1. ZnCd2TeO6 (R3, #146): HSE06 ΔH_f -1.19 eV per atom
2. MgThAsN (P4/nmm, #129): HSE06 ΔH_f -1.41 eV per atom
3. CaS2C2N2 (C2/c, #15): r2SCAN ΔH_f -0.52 eV per atom
4. Pt2PdLi6 (P6/mmm, #191): r2SCAN+rVV10 ΔH_f -0.44 eV per atom
5. NbBeCsO4 (P21, #4): r2SCAN ΔH_f -2.74 eV per atom
6. Hg3Ge3Si5O17 (P1): r2SCAN ΔH_f -2.18 eV per atom
7. 1H-CaAlSi (P-6m2): r2SCAN ΔH_f -0.44 eV per atom
8. FeTlLi2F6 (R-3, #148): r2SCAN+U ΔH_f -2.69 eV per atom
9. La2C2Cl (P3121, #152): r2SCAN ΔH_f -1.12 eV per atom
10. Ru3VC (Pm-3m, #221): r2SCAN ΔH_f 0.06 eV per atom
11. Gd2IrPtH4 (Amm2): r2SCAN ΔH_f -0.76 eV per atom
12. BiF3 (Imm2, #44): vdW-DF-cx ΔH_f -2.42 eV per atom; vs experimental value: BiF3 (phase not stated): formation enthalpy -887 kJ/mol (298 K)
13. AuTe2Cl (Cmcm, #63): r2SCAN+rVV10 ΔH_f -0.30 eV per atom
14. Sn4Sb5Te3 (Cm, #8), spin-unpolarized: r2SCAN+rVV10 ΔH_f -0.12 eV per atom
15. γ-LiBO2: HSE06 ΔH_f -2.49 eV per atom; vs experimental value: LiBO2 (P21/c): formation enthalpy -1032.2 kJ/mol (298.15 K)
16. BiOAt (R-3m): r2SCAN+rVV10 ΔH_f -0.86 eV per atom
17. NbNBr2 (P21/m): r2SCAN+D4 ΔH_f -1.05 eV per atom
18. Ga2ZnZr (P4/mmm, #123): r2SCAN ΔH_f -0.53 eV per atom
19. Ag6HgS7 (R3): r2SCAN ΔH_f -0.04 eV per atom
20. AlI2Br (Cmc21, #36): r2SCAN+rVV10 ΔH_f -0.86 eV per atom
21. Mg(SCN)2 (C2/m): LDA ΔH_f -0.25 eV per atom
22. HfK2As2O6 (R-3m, #166): r2SCANh ΔH_f -2.22 eV per atom
23. Pb2Na3Cl7 (Cm, #8): PBEsol ΔH_f -1.52 eV per atom
24. Cd5NiLu (Cmcm, #63): r2SCAN ΔH_f -0.17 eV per atom